Calculated properties

## MoS₈Sn₃ (R3̄m, rhombohedral), (112̄0)-plane biaxial strain: -1.2%
RPBE results
remark: doubtful: the run may have ended in a false, metastable or unconverged electronic or spin state
total magnetic moment per atom: 0.00 Bohr magnetons per atom